Computed values

r²SCAN, for one domain at 0 K run on rhombohedral KIO3 finished: magnitude of the longitudinal piezoelectric coefficient d_33 along c = 63.4 pC/N
a symmetry test for piezoelectricity run on NaLi3Zn2Cl8 (R-3m, #166) finished: magnitude of the longitudinal piezoelectric coefficient d_33 along c = 0.0 pC/N, largest squared coupling factor of the longitudinal thickness mode = 0.0 %, highest longitudinal piezoelectric charge constant = 0.0 pC/N, maximum longitudinal piezoelectric constant e_33 = 0.00 C/m2, maximum effective transverse piezoelectric coefficient e31,f = 0.00 C/m2, highest longitudinal piezoelectric g constant = 0 mV m/N
LDA, for one domain at 0 K run on NaAlSiS4 (I-4, #82) finished: magnitude of the longitudinal piezoelectric coefficient d_33 along c = 0.0 pC/N
r²SCAN, for one domain at 0 K run on chalcopyrite BeCN2 finished: magnitude of the longitudinal piezoelectric coefficient d_33 along c = 0.0 pC/N
r²SCAN+rVV10, for one domain at 0 K run on LiAlCl4 (I-4, #82) finished: magnitude of the longitudinal piezoelectric coefficient d_33 along c = 0.0 pC/N
r²SCAN, for one domain at 0 K run on CsBrO3 (R3m) finished: magnitude of the longitudinal piezoelectric coefficient d_33 along c = 10.3 pC/N
a symmetry test for piezoelectricity run on NaBaH3 (R-3c, #167) finished: magnitude of the longitudinal piezoelectric coefficient d_33 along c = 0.0 pC/N, largest squared coupling factor of the longitudinal thickness mode = 0.0 %, highest longitudinal piezoelectric charge constant = 0.0 pC/N, maximum longitudinal piezoelectric constant e_33 = 0.00 C/m2, maximum effective transverse piezoelectric coefficient e31,f = 0.00 C/m2, highest longitudinal piezoelectric g constant = 0 mV m/N
a symmetry test for piezoelectricity run on Cs2AgBiBr6 (Fm-3m, #225) finished: magnitude of the longitudinal piezoelectric coefficient d_33 along c = 0.0 pC/N, largest squared coupling factor of the longitudinal thickness mode = 0.0 %, highest longitudinal piezoelectric charge constant = 0.0 pC/N, maximum longitudinal piezoelectric constant e_33 = 0.00 C/m2, highest longitudinal piezoelectric g constant = 0 mV m/N, hydrostatic piezoelectric charge coefficient = 0.0 pC/N
r²SCAN, for one domain at 0 K run on MgZrO3 (R3c, #161) finished: magnitude of the longitudinal piezoelectric coefficient d_33 along c = 1.4 pC/N
r²SCAN, for one domain at 0 K run on Ba3Ti3O6(BO3)2 (P31m) finished: magnitude of the longitudinal piezoelectric coefficient d_33 along c = 47.3 pC/N
r²SCAN, for one domain at 0 K run on Na3Li4Mg3Cl13 (P63, #173) finished: magnitude of the longitudinal piezoelectric coefficient d_33 along c = 8.5 pC/N
PBEsol, for one domain at 0 K run on Sr2Ge2TeO9 (I222, #23) finished: magnitude of the longitudinal piezoelectric coefficient d_33 along c = 0.0 pC/N
r²SCAN, for one domain at 0 K run on CaMg2Ga2N4 (Cm) finished: magnitude of the longitudinal piezoelectric coefficient d_33 along c = 1.2 pC/N
PBEsol, for one domain at 0 K run on CaCO3 (R32, #155) finished: magnitude of the longitudinal piezoelectric coefficient d_33 along c = 0.0 pC/N
a symmetry test for piezoelectricity run on KHoTi2O6 (C2/m, #12) finished: magnitude of the longitudinal piezoelectric coefficient d_33 along c = 0.0 pC/N, largest squared coupling factor of the longitudinal thickness mode = 0.0 %, highest longitudinal piezoelectric charge constant = 0.0 pC/N, maximum longitudinal piezoelectric constant e_33 = 0.00 C/m2, maximum effective transverse piezoelectric coefficient e31,f = 0.00 C/m2, highest longitudinal piezoelectric g constant = 0 mV m/N
r²SCAN, for one domain at 0 K run on Li2SiS3 (Cmc21, #36) finished: magnitude of the longitudinal piezoelectric coefficient d_33 along c = 6.6 pC/N
r²SCAN+rVV10, for one domain at 0 K run on Cu2ZnCl4 (I-42m, #121) finished: magnitude of the longitudinal piezoelectric coefficient d_33 along c = 0.0 pC/N
a symmetry test for piezoelectricity run on K2SnF6 (P42/mnm, #136) finished: magnitude of the longitudinal piezoelectric coefficient d_33 along c = 0.0 pC/N, largest squared coupling factor of the longitudinal thickness mode = 0.0 %, highest longitudinal piezoelectric charge constant = 0.0 pC/N, maximum longitudinal piezoelectric constant e_33 = 0.00 C/m2, maximum effective transverse piezoelectric coefficient e31,f = 0.00 C/m2, highest longitudinal piezoelectric g constant = 0 mV m/N
r²SCAN, for one domain at 0 K run on huntite-type HoGa3(BO3)4 finished: magnitude of the longitudinal piezoelectric coefficient d_33 along c = 0.0 pC/N
r²SCAN, for one domain at 0 K run on Na4Nb3SbO12 (R3c, #161) finished: magnitude of the longitudinal piezoelectric coefficient d_33 along c = 14.5 pC/N
PBEsol, for one domain at 0 K run on lithium niobate-type MgTiO3 finished: magnitude of the longitudinal piezoelectric coefficient d_33 along c = 8.4 pC/N
PBEsol, for one domain at 0 K run on SrCdZnO3 (Cc) finished: magnitude of the longitudinal piezoelectric coefficient d_33 along c = 71.4 pC/N
PBEsol, for one domain at 0 K run on NaSnF3 (P63mc) finished: magnitude of the longitudinal piezoelectric coefficient d_33 along c = 13.9 pC/N
r²SCAN+rVV10, for one domain at 0 K run on TlErP2Se6 (P21, #4) finished: magnitude of the longitudinal piezoelectric coefficient d_33 along c = 0.0 pC/N